| compound | symmetry | case | theory | remark | result |
|---|---|---|---|---|---|
| Y2AgGe2 | P4/mbm | - | HISS | - | density of states within about 0.4 eV of the Fermi level 0.326 states/eV per atom |
| AlBP2 | Pmn2_1, no. 31 | Zn-for-Al substitution, 1 in every 8 substituted | r²SCAN | doubtful | net spin moment of the cell 0.259 μB; largest spin moment on one atom 0.023 μB |
| In5Cl3I2 | C2/m, no. 12 | (010) face, 4.8 Å thin film | HSE | - | calculated smallest direct gap 3.319 eV |
| Mg2Cd3ZnTe6 | Cm, no. 8 | neutral Zn antisite on the Mg site (site 2 of 2), 36 atoms per supercell, pure elements as reference | r²SCAN | - | formation energy 1.09 eV |
| scheelite hafnium germanate | - | Pb-for-Ge substitution, 1 in every 4 substituted | HSE | - | substitution energy 3.86 eV |
| Cd4HgSeTe4 | Cm, no. 8 | (010) face, 9.1 Å thin film | HLE16 | - | electron affinity 4.80 eV |
| TiAu4 | C2/m, no. 12 | In-for-Au substitution, 1 in every 24 substituted | GGA-PBEsol | - | substitution energy 0.77 eV |
| Pt3Sn2 | Cmcm, no. 63 | Cd-for-Sn substitution (7-fold site), 1 in every 12 substituted | GGA-PBEsol | - | density of states within about 0.4 eV of the Fermi level 0.399 states/eV per atom |
| Co4Pd | R-3m, no. 166 | (11-20) face, 7.6 Å thin film | HSE | - | work function 4.35 eV |
| rhombohedral aluminum carbide | - | Sb-for-C substitution (5-fold site), 1 in every 27 substituted | r²SCAN | - | substitution energy 6.60 eV |
| monoclinic lanthanum tantalate | - | C-for-O substitution (site 4 of 4), 1 in every 16 substituted | GGA-PBEsol | - | net spin moment of the cell 2 μB; largest spin moment on one atom 1.021 μB |
| ZrSn4S2Se8 | Cm, no. 8 | atomically thin sheet, layer count 1 | r2SCAN+D3(BJ) | - | electron affinity 5.62 eV |